Calculated properties

[DFT-HSE06] ZrTa5C4 (P3m1): heat of formation = -0.51 eV atom⁻¹
[DFT-r2SCAN] Ti6SiGe5 (C2): heat of formation = -0.65 eV atom⁻¹
[MACE-MPA-0 (machine-learned potential)] Al3As2Sb (Immm): heat of formation = -0.12 eV atom⁻¹
[DFT-HSE06] NbRu2Co (Pmm2): heat of formation = -0.01 eV atom⁻¹
[rev-vdW-DF2] Sn2SSeTe2 (P3m1): heat of formation = -0.10 eV atom⁻¹
[r2SCAN+rVV10] TaNbPt3 (P4mm) (remark: doubtful: it includes the strain energy of another functional's geometry): heat of formation = -0.72 eV atom⁻¹
[MACE-MPA-0 (machine-learned potential)] Mo4Se5Te3 (P3m1) (remark: doubtful: it includes the strain energy of another functional's geometry): heat of formation = -0.50 eV atom⁻¹
[RPA@r2SCAN] Al2B2P3As (P3m1): heat of formation = -0.27 eV atom⁻¹
[WC] CdScAlSe2Te2 (C2) (remark: doubtful: it includes the strain energy of another functional's geometry): heat of formation = -0.75 eV atom⁻¹
[PET-MAD-S 1.6 (machine-learned potential)] GeCPb6 (Cmm2): heat of formation = 0.43 eV atom⁻¹
[DFT-r2SCAN] Mo3Ru4Co (Cmm2): heat of formation = 0.16 eV atom⁻¹
[DFT-HSE06] GaAlNSb (Cm), Cm order with 58% unlike pairs (remark: doubtful: it includes the strain energy of another functional's geometry): heat of formation = -0.26 eV atom⁻¹
[PET-OMat-S (machine-learned potential)] Pd12AuPb3 (P4/mmm): heat of formation = -0.23 eV atom⁻¹
[DFT-PBEsol] Pb2HgSTeSe (Cm): heat of formation = -0.31 eV atom⁻¹
[DFT-HSE06] PtNiPb2O6 (R3) (remark: doubtful: it includes the strain energy of another functional's geometry): heat of formation = -0.85 eV atom⁻¹
[PET-OMAD-S (machine-learned potential)] kesterite Cu2ZnGeTe4: heat of formation = -0.13 eV atom⁻¹
[DFT-HSE06] Ba2PtO2F2 (I4/mmm) (remark: doubtful: it includes the strain energy of another functional's geometry): heat of formation = -2.64 eV atom⁻¹
[DFT (LDA)] Ag12In3Sn (P4/mmm) (remark: doubtful: it includes the strain energy of another functional's geometry): heat of formation = -0.01 eV atom⁻¹
[DFT-PBEsol] Pb5Zn2Se3Te4 (Imm2): heat of formation = -0.33 eV atom⁻¹
[DFT (LDA)] BaSrCl4 (P4/mmm): heat of formation = -3.05 eV atom⁻¹
[LAK] RuCo3Si8 (Cmmm) (remark: doubtful: it includes the strain energy of another functional's geometry): heat of formation = -0.15 eV atom⁻¹
[GAM] Mn8Ga (I4/mmm) (remark: doubtful: a missing or small moment may come from starting with too little spin, or none): heat of formation = 0.46 eV atom⁻¹
[DFT-PBEsol] PbZrTi2O7 (P21/m) (remark: doubtful: two programs disagree under PBEsol): heat of formation = -2.90 eV atom⁻¹
[rev-vdW-DF2] VSn4S10 (P-3m1): heat of formation = -0.57 eV atom⁻¹